First-principles data

When the (010) surface of TaWMo (space group Amm2) (6.8 Å film) is calculated with WC (remark: doubtful: it includes the strain energy of another functional's geometry), the surface energy is 3.5 J/m2.

When the (010) surface of TiO2 (space group Pnma) (d_slab = 5.7 Å) is calculated with PBEsol (remark: doubtful: it includes the strain energy of another functional's geometry), the surface energy is 0.3 J/m2. In the lab, TiO2 (rutile, P42/mnm) shows a mean surface energy of 2.2 J/m² (anhydrous surface).

When the (100) surface of ordered GaP0.5As0.5 (space group Pmn2_1) (d_slab = 7.9 Å) is calculated with PBE+D3(BJ) (remark: doubtful: it includes the strain energy of another functional's geometry), the surface energy is 0.8 J/m2.

When the (11-20) surface of ZnGeN2 (space group P3m1) (d_slab = 6.4 Å) is calculated with PBEsol, the surface energy is 1.2 J/m2.

We ran PBEsol on the (010) surface of Zr3Hf3SiC2N3 (space group Cm) (d_slab = 10.0 Å) and found that its surface energy is 3.2 J/m2.

When the (001) surface of Au (d_slab = 8.2 Å) is calculated with PBE+D3 (remark: doubtful: it includes the strain energy of another functional's geometry), the surface energy is 2.0 J/m2. Experimentally, Au (Fm-3m) has a mean surface energy of 1.39 J/m² (polycrystal).

When the (11-20) surface of TaNbAsP (space group P3m1) (10.1 Å film) is calculated with PBE, the surface energy is 2.2 J/m2.

When the (0001) surface of ilmenite-type NbLiO3 (space group R-3) (d_slab = 18.9 Å) is calculated with optB88-vdW, the surface energy is 0.5 J/m2.

When the (100) surface of MoTiSi2 (space group Pmn2_1) (d_slab = 7.9 Å) is calculated with PBE, the surface energy is 1.9 J/m2.

We ran PBE on the (100) surface of Na3AsSe4 (space group P-42_1c) (d_slab = 14.8 Å) and found that its surface energy is 0.2 J/m2.

We ran LDA on the (100) surface of HfSiSe (space group P4/nmm) (d_slab = 9.0 Å) (remark: doubtful: it includes the strain energy of another functional's geometry) and found that its surface energy is 1.9 J/m2.

We ran LDA on the (010) surface of ordered GeS0.5Te0.5 (space group Cm) (d_slab = 8.1 Å) (remark: doubtful: it includes the strain energy of another functional's geometry) and found that its surface energy is 0.4 J/m2.